Calculated properties

1. Si(100)-(2×1) bearing one H and one OH per dimer, with the OH groups lined up along one side of the row, etch step (*Si)2(*SiH)Si(OH) + HF(g) + HF(g) → (*Si)2(*SiH)SiF + HF(g) + H2O(g) (HF replacing OH, with a second HF as the proton's relay), 1.18 nm² slab cell: rev-vdW-DF2//r²SCAN+rVV10 (remark: r2SCAN+rVV10 missed its lab check on barriers; a barrierless path may exist; a higher saddle may lie on the way; the saddle covers only a later part of the step; the saddle covers only part of the step) reverse barrier height referenced to the adsorbed products 0.51 eV